a-InGaZnO4 (cooling rate 3 K/ps), O atom (bonded to 1 In, 1 Ga and 1 Zn; 3.33 Å from the defect) at an O vacancy holding one H (charge -1; as H on metal; the missing O was bonded to 2 In and 1 Zn; nearest metals Zn at 1.4 Å, Ga at 1.5 Å, In at 2.4 Å, Zn at 2.9 Å and Zn at 3.5 Å) by LAK on r2SCAN geometries (remark: such values missed their lab check; a learned potential made the glass; metals trap two of the electrons, and in HSE06 such forms are almost never as stable as charge +1) => quadrupole coupling C_Q of ¹⁷O 4.76 MHz